Simulation summary

crystal	system	method	remark	shortest Ni-Al distance (adsorbate Ni, surface Al) [Å]	shortest C-Al distance (adsorbate C, surface Al) [Å]	shortest Cl-Al distance (adsorbate Cl, surface Al) [Å]	intra-adsorbate C–C bond length [Å]	longest carbon-nitrogen bond length in the adsorbate [Å]	intra-adsorbate Ni–Cl bond length [Å]
Ni(tmeda)(C2H5)Cl adsorbed on Al-terminated Ni2Al3(10-11)	tmeda: tetramethylethylenediamine	rev-vdW-DF2	a bond is so stretched that an adsorbate may be little more than its pieces; a pose with a barely broken bond is lower; some starts fell apart, so it may be short-lived	2.38	2.09	2.29	1.53	1.51	2.49